Formula & Symmetry & Case & Functional & Remark & Highest Γ-point phonon frequency [1/cm] \\
\hline
hexagonal WMoN2 & P-6m2 & (0001) in-plane biaxial strain of +2% & DFT-PBE & without LO-TO splitting & 492 \\
monoclinic Al3As2Sb & Cm & - & PET-OMAD-S (machine-learned potential) & without LO-TO splitting & 360 \\
orthorhombic CdZnF4 & Cmmm & -3% [100] uniaxial strain & DFT-PBEsol & without LO-TO splitting & 500 \\
gamma-P3N5 & Imm2 & at 6 GPa & DFT-PBEsol & without LO-TO splitting & 1164 \\